compound & symmetry & system & method & remark & equilibrium log₁₀[c_pair/(c1 c2)] in dilute solution at 100 °C (c1 and c2 for unpaired atoms, all concentrations per host atom) & equilibrium log₁₀[c_pair/(c1 c2)] in dilute solution at 400 °C (c1 and c2 for unpaired atoms, all concentrations per host atom) \\
\hline
Cu & Fm3̄m & Ta_Cu-O_i pair, periodic simulation cell of 108 sites & PBEsol on rescaled r2SCAN geometries & not checked against measurements; only an order of magnitude, with no vibrational entropy & 14.2 & 8.2 \\
Ir & Fm-3m & H-O pair (interstitial H and O off-centre on a vacant Ir site), 108-site supercell & PBEsol on rescaled r2SCAN geometries & not checked against measurements; may include binding to the vacancy beside O; only an order of magnitude, with no vibrational entropy & 12.7 & 7.3 \\
Al & Fm-3m & Cu-H pair (Cu on Al's site and interstitial H), 108-site supercell & RPBE on rescaled r2SCAN geometries & not checked against measurements; takes r2SCAN's k-mesh correction, which is too large for this functional; only an order of magnitude, with no vibrational entropy & 1.7 & 1.6 \\
Mo & Im3̄m & interstitial C-C pair, periodic simulation cell of 108 sites & PBEsol on rescaled r2SCAN geometries & not checked against measurements; the interaction reaches far, so further shells and periodic images may matter; only an order of magnitude, with no vibrational entropy & 5.2 & 3.1 \\
CuAl₂ & I4/mcm & H-N interstitial pair, θ phase, 96-atom host supercell & r2SCAN & not checked against measurements; only an order of magnitude, with no vibrational entropy & 2.6 & 1.9 \\
Ag & Fm-3m & In-Pt pair (In on Ag's site and Pt on Ag's site), 108-site supercell & RPBE on rescaled r2SCAN geometries & not checked against measurements; only an order of magnitude, with no vibrational entropy & 2.5 & 1.9 \\